Simulation summary

According to r²SCAN-D4/SMD//B3LYP-D4 with no outer waters, the formation of [Cr(NH₃)(H₂O)₅]³⁺ from [Cr(H₂O)₆]³⁺ and NH₃ in water with loss of H₂O (remark: the same calculation in ωB97M-V/SMD missed its lab check; the method's mean absolute error on like measurements is 8.8 log units) has a log10 of the binding constant at 25 °C of 8.2. According to ωB97M-V/SMD//B3LYP-D4 with 12 explicit outer waters, the binding of Cl⁻ to [VO(H₂O)₅]²⁺ in aqueous solution to form [VOCl(H₂O)₄]⁺ and H₂O (remark: this method missed its lab check; the method's mean absolute error on like measurements is 1.8 log units; a structure keeps a stray imaginary mode) has a log10 of the binding constant at 25 °C of -1.1 and a standard Gibbs energy of reaction at 25 °C of 6.0 kJ/mol. At the PBE0-D3(BJ)/SMD//B3LYP-D4 with no outer waters level, the substitution of NO₃⁻ for H₂O in aqueous [Mo(H₂O)₆]³⁺ to form [Mo(NO₃)(H₂O)₅]²⁺ (ligand, in any protonation state: nitrate) (remark: the same calculation in ωB97M-V/SMD missed its lab check; the method's mean absolute error on like measurements is 8.8 log units) shows a log10 of the binding constant at 25 °C of 4.3. According to PBE0-D3(BJ)/SMD//B3LYP-D4 with 12 explicit outer waters, the aqueous equilibrium [Ca(H2O)8]²⁺ + F⁻ ⇌ [CaF(H2O)7]⁺ + H2O (remark: the same calculation in ωB97M-V/SMD missed its lab check; the method's mean absolute error on like measurements is 2.2 log units) has a log10 of the binding constant at 25 °C of 3.2. According to LC-ωPBE-D3(BJ)/SMD//B3LYP-D4 with no outer waters, the solution equilibrium [Ru(C₂H₈N₂)(H₂O)₄]^3+ + C₂H₈N₂ <=> [Ru(C₂H₈N₂)₂(H₂O)₂]^3+ + 2 H₂O with water as the solvent (ligand, in any protonation state: ethylenediamine) (remark: the same calculation in ωB97M-V/SMD missed its lab check; the method's mean absolute error on like measurements is 8.8 log units) has a log10 of the binding constant at 25 °C of 25.7. According to LC-ωPBE-D3(BJ)/SMD//B3LYP-D4 with no outer waters, the aqueous equilibrium [Zn(H2O)6]²⁺ + C2H4NO2⁻ ⇌ [Zn(C2H4NO2)(H2O)4]⁺ + 2 H2O (ligand, in any protonation state: acetohydroxamate) (remark: the same calculation in ωB97M-V/SMD missed its lab check; the method's mean absolute error on like measurements is 8.8 log units) has a log10 of the binding constant at 25 °C of 16.9. At the PBE0-D3(BJ)/SMD//B3LYP-D4 with 12 explicit outer waters level, the aqueous equilibrium [Cu(H2O)4]⁺ + I⁻ ⇌ [CuI(H2O)3] + H2O (remark: the same calculation in ωB97M-V/SMD missed its lab check; the method's mean absolute error on like measurements is 2.2 log units) shows a log10 of the binding constant at 25 °C of 6.0. At the PBE0-D3(BJ)/SMD//B3LYP-D4 with 12 explicit outer waters level, the reaction [Ga(HO₂)₂(H₂O)₄]⁺ + HO₂⁻ ⇌ [Ga(HO₂)₃(H₂O)₂] + 2 H₂O in aqueous solution (ligand, in any protonation state: peroxide) (remark: the same calculation in ωB97M-V/SMD missed its lab check; the method's mean absolute error on like measurements is 2.2 log units) shows a log10 of the binding constant at 25 °C of 2.2. According to ωB97M-V/SMD//B3LYP-D4 with 12 explicit outer waters, the reaction [Hg(H₂O)₆]²⁺ + C₂H₂N₃⁻ ⇌ [Hg(C₂H₃N₃)(OH)(H₂O)₂]⁺ + 3 H₂O in aqueous solution (ligand, in any protonation state: 1,2,4-triazole) (remark: this method missed its lab check; the method's mean absolute error on like measurements is 1.8 log units) has a log10 of the binding constant at 25 °C of 10.5 and a standard Gibbs energy of reaction at 25 °C of -60.2 kJ/mol. At the PBE0-D3(BJ)/SMD//B3LYP-D4 with no outer waters level, the aqueous equilibrium [Ni(H2O)6]²⁺ + C6H4NO2⁻ ⇌ [Ni(C6H4NO2)(H2O)4]⁺ + 2 H2O (ligand, in any protonation state: picolinate) (remark: the same calculation in ωB97M-V/SMD missed its lab check; the method's mean absolute error on like measurements is 8.8 log units) shows a log10 of the binding constant at 25 °C of 14.1. According to PBE0-D3(BJ)/SMD//B3LYP-D4 with no outer waters, the binding of F⁻ to [CeF₃(H₂O)₃] in water to give [CeF₄(H₂O)₂]⁻ and H₂O (remark: the same calculation in ωB97M-V/SMD missed its lab check; the method's mean absolute error on like measurements is 8.8 log units) has a log10 of the binding constant at 25 °C of 11.2. At the ωB97M-V/SMD//B3LYP-D4 with 12 explicit outer waters level, the solution-phase equilibrium C₂O₄²⁻ + [Mn(H₂O)₆]²⁺ ⇌ [Mn(C₂O₄)(H₂O)₄]⁰ + 2 H₂O (solvent: water) (ligand, in any protonation state: oxalate) (remark: this method missed its lab check; the method's mean absolute error on like measurements is 1.8 log units) shows a log10 of the binding constant at 25 °C of 6.6 and a standard Gibbs energy of reaction at 25 °C of -37.6 kJ/mol. At the ωB97M-V/SMD//B3LYP-D4 with 12 explicit outer waters level, the binding of F⁻ to [MoF(H₂O)₅]²⁺ in aqueous solution to form [MoF₂(H₂O)₄]⁺ and H₂O (remark: this method missed its lab check; the method's mean absolute error on like measurements is 1.8 log units) shows a log10 of the binding constant at 25 °C of 3.4 and a standard Gibbs energy of reaction at 25 °C of -19.2 kJ/mol. At the PBE0-D3(BJ)/SMD//B3LYP-D4 with 12 explicit outer waters level, [Co(C₂H₃O₂)(H₂O)₅]⁺(aq) + C₂H₃O₂⁻(aq) ⇌ [Co(C₂H₃O₂)₂(H₂O)₄](aq) + H₂O (ligand, in any protonation state: acetate) (remark: the same calculation in ωB97M-V/SMD missed its lab check; the method's mean absolute error on like measurements is 2.2 log units) shows a log10 of the binding constant at 25 °C of 2.5. According to PBE0-D3(BJ)/SMD//B3LYP-D4 with 12 explicit outer waters, the aqueous-phase ligand substitution step [Mn(H₂O)₆]²⁺ + C₃H₄N₂ ⇄ [Mn(C₃H₄N₂)(H₂O)₅]²⁺ + H₂O (ligand, in any protonation state: pyrazole) (remark: the same calculation in ωB97M-V/SMD missed its lab check; the method's mean absolute error on like measurements is 2.2 log units) has a log10 of the binding constant at 25 °C of 2.7. At the LC-ωPBE-D3(BJ)/SMD//B3LYP-D4 with no outer waters level, the formation of [Ir(NH₃)₅(H₂O)]³⁺ from [Ir(NH₃)₄(H₂O)₂]³⁺ and NH₃ in water with loss of H₂O (remark: the same calculation in ωB97M-V/SMD missed its lab check; the method's mean absolute error on like measurements is 8.8 log units) shows a log10 of the binding constant at 25 °C of 12.7. According to ωB97M-V/SMD//B3LYP-D4 with 12 explicit outer waters, [In(H₂O)₆]³⁺(aq) + C₃H₆NO₃⁻(aq) ⇌ [In(C₃H₆NO₃)(H₂O)₄]²⁺(aq) + 2 H₂O (ligand, in any protonation state: L-serinate) (remark: this method missed its lab check; the method's mean absolute error on like measurements is 1.8 log units) has a log10 of the binding constant at 25 °C of 11.1 and a standard Gibbs energy of reaction at 25 °C of -63.4 kJ/mol. At the PBE0-D3(BJ)/SMD//B3LYP-D4 with no outer waters level, [Cu(NO₃)(H₂O)₅]⁺(aq) + NO₃⁻(aq) ⇌ [Cu(NO₃)₂(H₂O)₄](aq) + H₂O (ligand, in any protonation state: nitrate) (remark: the same calculation in ωB97M-V/SMD missed its lab check; the method's mean absolute error on like measurements is 8.8 log units) shows a log10 of the binding constant at 25 °C of 1.0. According to PBE0-D3(BJ)/SMD//B3LYP-D4 with no outer waters, the aqueous equilibrium [Co(H2O)6]²⁺ + C3H5O3⁻ ⇌ [Co(C3H5O3)(H2O)5]⁺ + H2O (ligand, in any protonation state: L-lactate) (remark: the same calculation in ωB97M-V/SMD missed its lab check; the method's mean absolute error on like measurements is 8.8 log units) has a log10 of the binding constant at 25 °C of 5.8. According to PBE0-D3(BJ)/SMD//B3LYP-D4 with no outer waters, the aqueous equilibrium [Fe(H2O)6]²⁺ + C3H3N2⁻ ⇌ [Fe(C3H4N2)(OH)(H2O)4]⁺ + H2O (ligand, in any protonation state: imidazole) (remark: the same calculation in ωB97M-V/SMD missed its lab check; the method's mean absolute error on like measurements is 8.8 log units) has a log10 of the binding constant at 25 °C of 11.8. At the DLPNO-CCSD(T)/CBS//B3LYP-D4 plus ωB97M-V/SMD solvation with no outer waters level, the aqueous equilibrium [In(H2O)6]³⁺ + C3H4N2 ⇌ [In(C3H4N2)(H2O)5]³⁺ + H2O (ligand, in any protonation state: imidazole) (remark: the same calculation in ωB97M-V/SMD missed its lab check; the method's mean absolute error on like measurements is 9.5 log units) shows a log10 of the binding constant at 25 °C of 7.0. At the DLPNO-CCSD(T)/CBS//B3LYP-D4 plus ωB97M-V/SMD solvation with no outer waters level, the formation of [Ga(HO₂)₂(H₂O)₄]⁺ from [Ga(HO₂)(H₂O)₅]²⁺ and HO₂⁻ with release of H₂O in aqueous solution (ligand, in any protonation state: peroxide) (remark: the same calculation in ωB97M-V/SMD missed its lab check; the method's mean absolute error on like measurements is 9.5 log units) shows a log10 of the binding constant at 25 °C of 18.2. According to ωB97M-V/SMD//B3LYP-D4 with no outer waters, the reaction of [NiF(H₂O)₅]⁺ with F⁻ in water to give dissolved [NiF₂(H₂O)₄] and H₂O (remark: this method missed its lab check; the method's mean absolute error on like measurements is 8.1 log units) has a log10 of the binding constant at 25 °C of 10.4 and a standard Gibbs energy of reaction at 25 °C of -59.4 kJ/mol. According to PBE0-D3(BJ)/SMD//B3LYP-D4 with no outer waters, the aqueous-phase conversion of [In(H₂O)₆]³⁺ to [In(C₂O₄)(H₂O)₄]⁺ by uptake of C₂O₄²⁻ and loss of 2 H₂O (ligand, in any protonation state: oxalate) (remark: the same calculation in ωB97M-V/SMD missed its lab check; the method's mean absolute error on like measurements is 8.8 log units) has a log10 of the binding constant at 25 °C of 20.3. At the PBE0-D3(BJ)/SMD//B3LYP-D4 with no outer waters level, the formation of [Al(NH₂OH)(H₂O)₅]³⁺ from [Al(H₂O)₆]³⁺ and NH₂OH in water with loss of H₂O (ligand, in any protonation state: hydroxylamine) (remark: the same calculation in ωB97M-V/SMD missed its lab check; the method's mean absolute error on like measurements is 8.8 log units) shows a log10 of the binding constant at 25 °C of 5.8. According to LC-ωPBE-D3(BJ)/SMD//B3LYP-D4 with no outer waters, the formation of [Mn(H₂PO₄)(H₂O)₅]⁺ from [Mn(H₂O)₆]²⁺ and H₂PO₄⁻ with release of H₂O in aqueous solution (ligand, in any protonation state: phosphate) (remark: the same calculation in ωB97M-V/SMD missed its lab check; the method's mean absolute error on like measurements is 8.8 log units) has a log10 of the binding constant at 25 °C of 5.4. According to ωB97M-V/SMD//B3LYP-D4 with 12 explicit outer waters, [Au(H₂O)₂]⁺(aq) + NO₃⁻(aq) ⇌ [Au(NO₃)(H₂O)](aq) + H₂O (ligand, in any protonation state: nitrate) (remark: this method missed its lab check; the method's mean absolute error on like measurements is 1.8 log units) has a log10 of the binding constant at 25 °C of -0.1 and a standard Gibbs energy of reaction at 25 °C of 0.3 kJ/mol. At the r²SCAN-D4/SMD//B3LYP-D4 with 12 explicit outer waters level, the aqueous equilibrium [CdCl2(H2O)4] + Cl⁻ ⇌ [CdCl3(H2O)3]⁻ + H2O (remark: the same calculation in ωB97M-V/SMD missed its lab check; the method's mean absolute error on like measurements is 1.9 log units) shows a log10 of the binding constant at 25 °C of 1.3. At the DLPNO-CCSD(T)/CBS//B3LYP-D4 plus ωB97M-V/SMD solvation with no outer waters level, the aqueous equilibrium [In(H2O)6]³⁺ + C3H3NS ⇌ [In(C3H3NS)(H2O)5]³⁺ + H2O (ligand, in any protonation state: thiazole) (remark: the same calculation in ωB97M-V/SMD missed its lab check; the method's mean absolute error on like measurements is 9.5 log units) shows a log10 of the binding constant at 25 °C of 2.0. At the PBE0-D3(BJ)/SMD//B3LYP-D4 with no outer waters level, the aqueous equilibrium [Mn(H2O)6]²⁺ + C4H4O6²⁻ ⇌ [Mn(C4H4O6)(H2O)3] + 3 H2O (ligand, in any protonation state: L-tartrate) (remark: the same calculation in ωB97M-V/SMD missed its lab check; the method's mean absolute error on like measurements is 8.8 log units) shows a log10 of the binding constant at 25 °C of 9.9. According to ωB97M-V/SMD//B3LYP-D4 with no outer waters, the aqueous equilibrium [Hg(H2O)6]²⁺ + C2H3O2⁻ ⇌ [Hg(C2H3O2)(H2O)3]⁺ + 3 H2O (ligand, in any protonation state: acetate) (remark: this method missed its lab check; the method's mean absolute error on like measurements is 8.1 log units) has a log10 of the binding constant at 25 °C of 10.3 and a standard Gibbs energy of reaction at 25 °C of -59.0 kJ/mol. According to ωB97M-V/SMD//B3LYP-D4 with no outer waters, the aqueous-phase ligand substitution step [Sn(H₂O)₅]²⁺ + C₂H₇NO ⇄ [Sn(C₂H₈NO)(OH)(H₂O)₃]²⁺ + H₂O (ligand, in any protonation state: ethanolamine) (remark: this method missed its lab check; the method's mean absolute error on like measurements is 8.1 log units) has a log10 of the binding constant at 25 °C of 7.3 and a standard Gibbs energy of reaction at 25 °C of -41.8 kJ/mol.